DFT results

| Crystal | System | Functional | Remark | Initial-state oxygen 1s core-electron binding energy minus its mean value in the film without defects [eV] | O 1s binding energy shift in the initial-state approximation, relative to the same atom without the defect [eV] |
|---|---|---|---|---|---|
| amorphous In-Ga-Zn-O (In:Ga:Zn = 1:4:1) | O atom (bonded to 1 In, 2 Ga and 1 Zn; 2.30 Å from the defect) at an O vacancy (charge +2; the missing O was bonded to 1 In, 1 Ga and 1 Zn; nearest metals Ga at 2.0 Å, Zn at 2.3 Å, In at 2.8 Å, Ga at 3.1 Å and Zn at 3.1 Å) | r²SCAN | not checked against measurements; a learned potential made the glass; includes a lasting rearrangement of the glass; without the cell's charged background, about 0.2 eV higher per unit of positive charge; with the core hole its sign may differ | 0.45 | 0.49 |
| amorphous Ga-Zn mixed oxide with a molar Ga-to-Zn ratio of 2:1 | O atom (bonded to 2 Ga and 1 Zn; 3.52 Å from the defect) at interstitial H (charge +1; as a hydroxyl; nearest metals Ga at 2.3 Å, Ga at 2.4 Å, Ga at 2.6 Å, Zn at 2.6 Å and Zn at 3.0 Å) | r²SCAN | not checked against measurements; a learned potential made the glass; without the cell's charged background, about 0.2 eV higher per unit of positive charge; with the core hole its sign may differ | 0.02 | -0.24 |
| amorphous In-Zn mixed oxide with a molar In-to-Zn ratio of 1:5 | O atom (bonded to 4 Zn; 3.31 Å from the defect) at an O vacancy (charge 0; the missing O was bonded to 1 In and 3 Zn; nearest metals Zn at 1.5 Å, Zn at 2.0 Å, Zn at 2.4 Å, In at 2.5 Å and Zn at 3.1 Å) | r²SCAN | not checked against measurements; a learned potential made the glass; with the core hole its sign may differ | -0.31 | 0.08 |
| amorphous In-Ga-Zn-O (In:Ga:Zn = 5:1:6) | O atom (bonded to 1 In and 3 Zn; 3.92 Å from the defect) at an O vacancy holding two H (charge 0; as two H on metals; the missing O was bonded to 1 In and 2 Zn; nearest metals Zn at 1.9 Å, In at 2.1 Å, Zn at 2.1 Å, Zn at 2.8 Å and Zn at 3.0 Å) | r²SCAN | not checked against measurements; a learned potential made the glass; includes a lasting rearrangement of the glass; with the core hole its sign may differ | -0.31 | -0.07 |